Task: estimate the DFT (PBE) result for kesterite Ag2ZnSiSe4 (ε_[100] = +2%, uniaxial).
Answer: electron band mass 0.10 m_0

Task: estimate the DFT (PBE) result for trigonal Ga5AlAs6 in P3m1 (ε_[1-100] = +0.8%, uniaxial) (remark: doubtful: the gap is so narrow that the bands may be inverted).
Answer: electron band mass 0.02 m_0

Task: estimate the DFT (r2SCAN) result for tetragonal MgAl2HfO6 in P4/mmm (remark: doubtful).
Answer: electron band mass 0.70 m_0

Q: What does DFT (PBEsol) give for rhombohedral Cr2AlGaO6 in R3 (remark: not the ground state; doubtful)?
A: The electron band mass is 2.55 m_0.